Simulation summary

| Compound | Symmetry | Method | Result |
|---|---|---|---|
| Ba<sub>11</sub>Te<sub>3</sub>Se<sub>6</sub>F<sub>4</sub> | R-3m | DFT (r2SCAN) | r2SCAN electronic dielectric constant 4.47 |
| ZrN electrode on a HfO<sub>2</sub>/SiO<sub>2</sub> bilayer (1.8 nm/0.7 nm) with the oxygen plane missing 3 of its atoms, the contact plane missing 4 and the second plane containing 2 oxygen | - | LDA | V<sub>T</sub> 0.0261 V; channel charge density 10.7 10¹²/cm²; EWF 4.23 eV; interfacial work of separation 7.58 J m⁻² |